Simulation summary

KTl$_{2}$F$_{8}$ (C2/m); r2SCAN meta-GGA; hole mass (at 2° from a) 1.7 m_e; hole mass (at 2° from the normal to the ab plane) 3.7 m_e; hole mass (along b) 41 m_e
ErPdTl (P$\bar{6}$2m); r2SCAN meta-GGA; wavelength (dip in reflectance) 450 nm; reflectance (dip in reflectance) 41 %